## LaTi3 (Cmmm)
HSE results
remark: doubtful: it relaxed to a cell whose proportions differ from the given one's by over 8%
calculated band gap: 0.00 eV